Simulation summary

* orthorhombic WSi$_2$ (C222): Boltzmann transport at a constant relaxation time (r2SCAN's bands fitted to HSE06's, with spin-orbit coupling) Fermi surface complexity factor at 600 K for a hole concentration of 10²⁰ cm⁻³ 1.2